Simulation summary

When a Zn atom (bonded to 4 O; 3.99 Å from the defect) at an O vacancy with one H 3.4 Å away (charge -1; as H on metal; the missing O was bonded to 3 In and 1 Zn; the metals nearest to the vacant site are Zn at 1.6 Å, In at 1.9 Å, In at 1.9 Å, In at 2.8 Å and In at 3.4 Å) in amorphous In-Zn-O with In:Zn = 1:1 is calculated with DFT (r2SCAN) (remark: not checked against measurements; a learned potential made the glass; it may ionize in a larger cell; metals trap two of the electrons, and in HSE06 such forms are almost never as stable as charge +1; without the cell's charged background, about 0.2 eV higher per unit of positive charge; with the core hole its sign may differ), the initial-state Zn 1s binding energy relative to the average for zinc in the defect-free film is 0.24 eV and the initial-state contribution to the Zn 1s binding energy shift, referenced to the same atom with no defect present is -0.05 eV.